diamond cubic Si (Fd-3m), Ge on Si's site next to interstitial F, charge -1, C3v symmetry, atom: the defect's F, with 1 Si as neighbours | r²SCAN (remark: may depend on the cell's size and k-points) | Einstein frequency along the stiffest axis (all other atoms fixed) 285 cm^-1 | single-atom vibrational frequency along the axis of intermediate stiffness with all other atoms frozen 240 cm^-1 | Einstein-oscillator wavenumber ν̃_E for one atom vibrating along its axis of smallest force constant in an otherwise rigid lattice 238 cm^-1
cubic scandia (Ia$\bar{3}$), hydrogen-nitrogen pair (H$_\text{i}$–N$_\text{O}$), charge 0, C1 symmetry, atom: the defect's H, with 1 N and 3 Sc as neighbours | r²SCAN | Einstein frequency along the stiffest axis (all other atoms fixed) 3209 cm^-1 | single-atom vibrational frequency along the axis of intermediate stiffness with all other atoms frozen 916 cm^-1 | Einstein-oscillator wavenumber ν̃_E for one atom vibrating along its axis of smallest force constant in an otherwise rigid lattice 663 cm^-1
ferroelectric orthorhombic hafnia, titanium-carbon pair (Ti$_\text{Hf}$–C$_\text{O}$), charge -2, at a 4-fold site of O, C1 symmetry, atom: the defect's C, with 1 Ti, 3 Hf and 4 O as neighbours | r²SCAN | Einstein frequency along the stiffest axis (all other atoms fixed) 831 cm^-1 | single-atom vibrational frequency along the axis of intermediate stiffness with all other atoms frozen 654 cm^-1 | Einstein-oscillator wavenumber ν̃_E for one atom vibrating along its axis of smallest force constant in an otherwise rigid lattice 600 cm^-1
4H-silicon carbide, hydrogen-aluminum pair (H$_\text{i}$–Al$_\text{Si}$), 4H polytype, charge 0, Cs symmetry, atom: the defect's H, with 1 C and 1 Al as neighbours | r²SCAN | Einstein frequency along the stiffest axis (all other atoms fixed) 2881 cm^-1 | single-atom vibrational frequency along the axis of intermediate stiffness with all other atoms frozen 1249 cm^-1 | Einstein-oscillator wavenumber ν̃_E for one atom vibrating along its axis of smallest force constant in an otherwise rigid lattice 634 cm^-1
beta-Ga2O3 (C2/m), Be on Ga's site next to C on O's site, charge +3, at a 6-fold site of Ga and a 4-fold site of O, C1 but nearly Cs symmetry, atom: the defect's Be, with 4 O and 2 Ga as neighbours | r²SCAN | Einstein frequency along the stiffest axis (all other atoms fixed) 787 cm^-1 | single-atom vibrational frequency along the axis of intermediate stiffness with all other atoms frozen 624 cm^-1 | Einstein-oscillator wavenumber ν̃_E for one atom vibrating along its axis of smallest force constant in an otherwise rigid lattice 488 cm^-1
wurtzite gallium nitride, vacancy-oxygen pair (V$_\text{Ga}$–O$_\text{N}$), charge -2, Cs symmetry, atom: the defect's O, with 3 Ga as neighbours | r²SCAN | Einstein frequency along the stiffest axis (all other atoms fixed) 585 cm^-1 | single-atom vibrational frequency along the axis of intermediate stiffness with all other atoms frozen 566 cm^-1 | Einstein-oscillator wavenumber ν̃_E for one atom vibrating along its axis of smallest force constant in an otherwise rigid lattice 312 cm^-1
α-aluminum oxide, hydrogen-fluorine pair (H$_\text{i}$–F$_\text{O}$), charge 0, C1 symmetry, atom: the defect's H, with 2 Al, 1 F and 1 O as neighbours | r²SCAN | Einstein frequency along the stiffest axis (all other atoms fixed) 1789 cm^-1 | single-atom vibrational frequency along the axis of intermediate stiffness with all other atoms frozen 1335 cm^-1 | Einstein-oscillator wavenumber ν̃_E for one atom vibrating along its axis of smallest force constant in an otherwise rigid lattice 968 cm^-1
orthorhombic disilicon dinitride oxide (Cmc2$_{1}$), fluorine incorporated on the oxygen sublattice, charge -1, C1 symmetry, atom: the defect's F, with 1 Si as neighbours | PBEsol at r2SCAN's lattice | Einstein frequency along the stiffest axis (all other atoms fixed) 443 cm^-1
β-silicon nitride, silicon-oxygen pair (Si$_\text{N}$–O$_\text{N}$), charge -1, C1 symmetry, atom: the defect's O, with 2 Si as neighbours | RPBE at r2SCAN's lattice | Einstein frequency along the stiffest axis (all other atoms fixed) 926 cm^-1
α-quartz silica, carbon in an interstitial position, charge -2, C1 symmetry, atom: the defect's C, with 1 O and 2 Si as neighbours | RPBE at r2SCAN's lattice | Einstein frequency along the stiffest axis (all other atoms fixed) 992 cm^-1
c-indium(III) oxide, hydrogen-aluminum pair (H$_\text{i}$–Al$_\text{In}$), charge +1, C1 symmetry, atom: the defect's Al, with 6 O and 1 H as neighbours | r²SCAN | Einstein frequency along the stiffest axis (all other atoms fixed) 404 cm^-1 | single-atom vibrational frequency along the axis of intermediate stiffness with all other atoms frozen 376 cm^-1 | Einstein-oscillator wavenumber ν̃_E for one atom vibrating along its axis of smallest force constant in an otherwise rigid lattice 323 cm^-1
monoclinic IGZO (P2/m), magnesium incorporated on the zinc sublattice, Ga and Zn ordered in rows, charge 0, Cs symmetry, atom: the defect's Mg, with 5 O as neighbours | HSE06 at r2SCAN's lattice | Einstein frequency along the stiffest axis (all other atoms fixed) 403 cm^-1